* am-InGaZnO4, O atom (bonded to 2 In, 1 Ga and 1 Zn; 2.92 Å from the defect) at an O vacancy holding one H (charge +1; as H on metal; the missing O was bonded to 3 In and 1 Ga; nearest metals Ga at 1.9 Å, In at 2.2 Å, In at 2.4 Å, In at 2.6 Å and Ga at 3.6 Å): r2SCAN meta-GGA (remark: not checked against measurements; a learned potential made the glass; without the cell's charged background, about 0.2 eV higher per unit of positive charge; with the core hole its sign may differ) initial-state ΔBE(O 1s) vs. the O mean in the defect-free film 0.47 eV, initial-state chemical shift of the O 1s XPS binding energy from the same atom's defect-free value 0.09 eV